r2SCAN+rVV10 with independent particles and HSE06's gap, at long wavelengths gives sodium copper sulfide (NaCuS) in Pnma, orthorhombic a long-wavelength birefringence in the independent-particle approximation of 0.116 and a static refractive index in the independent-particle approximation of 2.45.
r2SCAN+rVV10 with independent particles and HSE06's gap, at long wavelengths predicts that α-Cs3Sb2Cl9 in P-3m1, trigonal has a long-wavelength birefringence in the independent-particle approximation of 0.001 and a static refractive index in the independent-particle approximation of 1.99.
r2SCAN with independent particles and r2SCAN's gap, at long wavelengths predicts that magnesium cobalt hydride (Mg2CoH5) in I4mm, tetragonal has a long-wavelength birefringence in the independent-particle approximation of 0.413 and a static refractive index in the independent-particle approximation of 2.67.
r2SCAN with independent particles and optB86b-vdW's gap, at long wavelengths gives SnPH2I in Immm a long-wavelength birefringence in the independent-particle approximation of 1.166 and a static refractive index in the independent-particle approximation of 2.88.
r2SCAN+rVV10 with independent particles and HSE06's gap, at long wavelengths predicts that Sn3F8 in P21/c has a long-wavelength birefringence in the independent-particle approximation of 0.043 and a static refractive index in the independent-particle approximation of 1.72.
r2SCAN+rVV10 with independent particles and HSE06's gap, at long wavelengths gives WLuSe2Br3 in P-3, trigonal a long-wavelength birefringence in the independent-particle approximation of 0.356 and a static refractive index in the independent-particle approximation of 2.54.
r2SCAN with independent particles and HSE06's gap, at long wavelengths predicts that Hg3Ge3Si5O17 in P1 has a long-wavelength birefringence in the independent-particle approximation of 0.318 and a static refractive index in the independent-particle approximation of 1.70.
r2SCAN with independent particles and HSE06's gap, at long wavelengths gives HgTeO3 in Pnma, orthorhombic a long-wavelength birefringence in the independent-particle approximation of 0.038 and a static refractive index in the independent-particle approximation of 2.15.
r2SCAN+rVV10 with independent particles and r2SCAN+rVV10's gap, at long wavelengths predicts that MgIn2SnP4 in I-42m has a long-wavelength birefringence in the independent-particle approximation of 0.018 and a static refractive index in the independent-particle approximation of 3.04.
r2SCAN with independent particles and r2SCAN's gap, at long wavelengths gives AlBaSiH in P3m1, trigonal a long-wavelength birefringence in the independent-particle approximation of 0.306 and a static refractive index in the independent-particle approximation of 3.52.
r2SCAN with independent particles and r2SCAN's gap, at long wavelengths gives Ba3Zn2As2O2 in C2/m a long-wavelength birefringence in the independent-particle approximation of 0.170 and a static refractive index in the independent-particle approximation of 2.86.
r2SCAN+rVV10 with independent particles and HSE06's gap, at long wavelengths gives cesium tantalum sulfide (CsTaS3) in P63mc, hexagonal a long-wavelength birefringence in the independent-particle approximation of 0.214 and a static refractive index in the independent-particle approximation of 2.53.
r2SCAN+rVV10 with independent particles and r2SCAN+rVV10's gap, at long wavelengths predicts that Ba2NaNH2 in P-3m1, trigonal has a long-wavelength birefringence in the independent-particle approximation of 0.030 and a static refractive index in the independent-particle approximation of 2.33.
r2SCAN+rVV10 with independent particles and HSE06's gap, at long wavelengths gives WCd2S4Br2 in Cm, monoclinic a long-wavelength birefringence in the independent-particle approximation of 0.061 and a static refractive index in the independent-particle approximation of 2.59.
r2SCAN+rVV10 with independent particles and HSE06's gap, at long wavelengths gives TlK2AsS3 in P213, cubic (gap: HSE06, wavelength: 589, thickness: 500) a long-wavelength birefringence in the independent-particle approximation of 0.000.
r2SCAN+rVV10 with independent particles and r2SCAN+rVV10's gap, at long wavelengths predicts that sodium magnesium tin antimonide (Na5MgSnSb) in Pmmn, orthorhombic has a long-wavelength birefringence in the independent-particle approximation of 0.544 and a static refractive index in the independent-particle approximation of 3.43.
r2SCAN+rVV10 with independent particles and G0W0's gap, at long wavelengths gives MgTeCl6 in R-3, rhombohedral a long-wavelength birefringence in the independent-particle approximation of 0.045 and a static refractive index in the independent-particle approximation of 1.86.
r2SCAN with independent particles and HSE06's gap, at long wavelengths gives InBO2 in R-3m, rhombohedral a long-wavelength birefringence in the independent-particle approximation of 1.837 and a static refractive index in the independent-particle approximation of 2.53.
r2SCAN+rVV10 with independent particles and HSE06's gap, at long wavelengths predicts that lithium barium sulfide (Li2BaS2) in I4/mmm, tetragonal has a long-wavelength birefringence in the independent-particle approximation of 0.007 and a static refractive index in the independent-particle approximation of 2.15.
r2SCAN+rVV10 with independent particles and HSE06's gap, at long wavelengths predicts that Rb2PtCl4 in P4/mmm has a long-wavelength birefringence in the independent-particle approximation of 0.140 and a static refractive index in the independent-particle approximation of 1.71.
r2SCAN+rVV10 with independent particles and HSE06's gap, at long wavelengths gives ZnP5S3 in P-1, triclinic a long-wavelength birefringence in the independent-particle approximation of 0.609 and a static refractive index in the independent-particle approximation of 2.75.
r2SCAN+rVV10 with independent particles and r2SCAN+rVV10's gap, at long wavelengths predicts that demicheleite-(I) (BiSI) has a long-wavelength birefringence in the independent-particle approximation of 0.417 and a static refractive index in the independent-particle approximation of 3.13.
r2SCAN+rVV10 with independent particles and HSE06's gap, at long wavelengths predicts that Li2Ge3ON4 in P21 has a long-wavelength birefringence in the independent-particle approximation of 0.023 and a static refractive index in the independent-particle approximation of 2.05.
r2SCAN+rVV10 with independent particles and r2SCAN+rVV10's gap, at long wavelengths gives Tl2SBr6 in Fm-3m, cubic a long-wavelength birefringence in the independent-particle approximation of 0.000 and a static refractive index in the independent-particle approximation of 2.86.